Calculated properties

HSE06 on r2SCAN geometries predicts that a Ga atom (neighbours O at 1.81, 1.87 and 1.89 Å; H at 1.61 Å; nearest metal Ga at 3.16 Å; 1.61 Å from the defect) at an O vacancy holding one H (charge 0; as H on metal; the missing O was bonded to 3 Ga; nearest metals Ga at 1.8 Å, Ga at 1.9 Å, Ga at 2.1 Å, Ga at 3.1 Å and Ga at 3.3 Å) in amorphous Ga2O3 (remark: not checked against measurements; a learned potential made the glass; this method's Ga and In couplings were 30 to 70% too small in two measured radicals; the isotropic part lacks core polarization; this form is never the stable one in HSE06) has an isotropic ⁶⁹Ga hyperfine coupling of 801 MHz, a principal ⁶⁹Ga hyperfine value (smallest in size) of 767 MHz, a principal ⁶⁹Ga hyperfine value (middle in size) of 768 MHz and a principal ⁶⁹Ga hyperfine value (largest in size) of 868 MHz. HSE06 on r2SCAN geometries gives a Ga atom (neighbours O at 1.77, 1.79 and 1.88 Å; nearest metal Zn at 2.94 Å; 1.78 Å from the defect) at an O vacancy (charge +1; the missing O was bonded to 2 Ga and 1 Zn; nearest metals Ga at 1.8 Å, Ga at 1.8 Å, Zn at 2.4 Å, Ga at 3.9 Å and In at 3.9 Å) in amorphous InGaZnO4 (remark: not checked against measurements; a learned potential made the glass; this method's Ga and In couplings were 30 to 70% too small in two measured radicals; the isotropic part lacks core polarization; this form is never the stable one in HSE06) an isotropic ⁶⁹Ga hyperfine coupling of 590 MHz, a principal ⁶⁹Ga hyperfine value (smallest in size) of 538 MHz, a principal ⁶⁹Ga hyperfine value (middle in size) of 542 MHz and a principal ⁶⁹Ga hyperfine value (largest in size) of 691 MHz. LAK on r2SCAN geometries gives a Ga atom (neighbours O at 1.82, 1.83 and 1.84 Å; nearest metal Zn at 2.79 Å; 1.87 Å from the defect) with the most spin in its sphere at an O vacancy (charge +1; the missing O was bonded to 1 In, 2 Ga and 1 Zn; nearest metals Ga at 1.9 Å, Zn at 2.0 Å, In at 2.3 Å, Ga at 2.5 Å and Ga at 3.1 Å) in amorphous phase of In-Ga-Zn-O with 1:2:1 cation stoichiometry (remark: not checked against measurements; a learned potential made the glass; the isotropic part lacks core polarization; this form is never the stable one in HSE06) an isotropic ⁶⁹Ga hyperfine coupling of 739 MHz, a principal ⁶⁹Ga hyperfine value (smallest in size) of 689 MHz, a principal ⁶⁹Ga hyperfine value (middle in size) of 690 MHz and a principal ⁶⁹Ga hyperfine value (largest in size) of 839 MHz. DFT-r2SCAN predicts that a Ga atom (neighbours O at 1.81, 1.85, 1.85 and 1.94 Å; H at 2.18 Å; nearest metal Ga at 2.73 Å; 2.18 Å from the defect) at interstitial H (charge 0; as H on metal; nearest metals Ga at 2.2 Å, Ga at 2.9 Å, In at 3.1 Å, Ga at 3.3 Å and Ga at 3.3 Å) in amorphous In-Ga oxide (In:Ga = 1:5) (remark: a learned potential made the glass; the structure isn't a minimum in HSE06; this method's Ga and In couplings were 30 to 70% too small in two measured radicals; the isotropic part lacks core polarization; this form is never the stable one in HSE06) has an isotropic ⁶⁹Ga hyperfine coupling of -132 MHz, a principal ⁶⁹Ga hyperfine value (smallest in size) of -117 MHz, a principal ⁶⁹Ga hyperfine value (middle in size) of -137 MHz and a principal ⁶⁹Ga hyperfine value (largest in size) of -141 MHz. DFT-r2SCAN predicts that a Ga atom (neighbours O at 1.82, 1.88 and 1.90 Å; H at 1.55 Å; nearest metal Ga at 2.96 Å; 1.55 Å from the defect) at an O vacancy holding one H (charge 0; as H on metal; the missing O was bonded to 3 Ga; nearest metals Ga at 1.7 Å, Ga at 1.8 Å, Ga at 2.0 Å, Ga at 3.2 Å and Ga at 3.5 Å) in amorphous Ga-Zn oxide (Ga:Zn = 5:1) (remark: not checked against measurements; a learned potential made the glass; this method's Ga and In couplings were 30 to 70% too small in two measured radicals; the isotropic part lacks core polarization; this form is never the stable one in HSE06) has an isotropic ⁶⁹Ga hyperfine coupling of 135 MHz, a principal ⁶⁹Ga hyperfine value (smallest in size) of 117 MHz, a principal ⁶⁹Ga hyperfine value (middle in size) of 122 MHz and a principal ⁶⁹Ga hyperfine value (largest in size) of 166 MHz. DFT-r2SCAN predicts that a Ga atom (neighbours O at 1.84, 1.92, 1.98 and 2.12 Å; nearest metal Zn at 2.67 Å; 1.59 Å from the defect) at an O vacancy (charge +1; the missing O was bonded to 1 Ga and 2 Zn; nearest metals Ga at 1.6 Å, Zn at 1.6 Å, Zn at 2.5 Å, Ga at 3.3 Å and Ga at 3.3 Å) in amorphous Ga-Zn oxide (Ga:Zn = 1:1) (remark: not checked against measurements; a learned potential made the glass; this method's Ga and In couplings were 30 to 70% too small in two measured radicals; the isotropic part lacks core polarization; this form is never the stable one in HSE06) has an isotropic ⁶⁹Ga hyperfine coupling of 1264 MHz, a principal ⁶⁹Ga hyperfine value (smallest in size) of 1217 MHz, a principal ⁶⁹Ga hyperfine value (middle in size) of 1219 MHz and a principal ⁶⁹Ga hyperfine value (largest in size) of 1356 MHz. DFT-r2SCAN gives a Ga atom (neighbours O at 1.83, 1.84, 1.84 and 1.90 Å; nearest metal Zn at 3.00 Å; 4.76 Å from the defect) at an O vacancy (charge +1; the missing O was bonded to 2 Ga and 1 Zn; nearest metals Ga at 1.8 Å, Zn at 2.4 Å, Ga at 3.0 Å, Ga at 3.1 Å and Ga at 3.2 Å) in amorphous Ga-Zn oxide (Ga:Zn = 2:1) (remark: not checked against measurements; a learned potential made the glass; this method's Ga and In couplings were 30 to 70% too small in two measured radicals; the isotropic part lacks core polarization; this form is never the stable one in HSE06) an isotropic ⁶⁹Ga hyperfine coupling of 73.8 MHz, a principal ⁶⁹Ga hyperfine value (smallest in size) of 70.8 MHz, a principal ⁶⁹Ga hyperfine value (middle in size) of 71.2 MHz and a principal ⁶⁹Ga hyperfine value (largest in size) of 79.3 MHz. HSE06 on r2SCAN geometries gives a Ga atom (neighbours O at 1.85, 1.88, 1.90, 2.00 and 2.25 Å; nearest metal Zn at 2.88 Å; 3.88 Å from the defect) at an O vacancy (charge +1; the missing O was bonded to 3 Ga; nearest metals Ga at 1.7 Å, Ga at 1.9 Å, Ga at 2.2 Å, Ga at 3.4 Å and Ga at 3.5 Å) in amorphous phase of In-Ga-Zn-O with 1:3:2 cation stoichiometry (remark: not checked against measurements; a learned potential made the glass; this method's Ga and In couplings were 30 to 70% too small in two measured radicals; the isotropic part lacks core polarization; this form is never the stable one in HSE06) an isotropic ⁶⁹Ga hyperfine coupling of 16.3 MHz, a principal ⁶⁹Ga hyperfine value (smallest in size) of 15.4 MHz, a principal ⁶⁹Ga hyperfine value (middle in size) of 15.7 MHz and a principal ⁶⁹Ga hyperfine value (largest in size) of 17.6 MHz.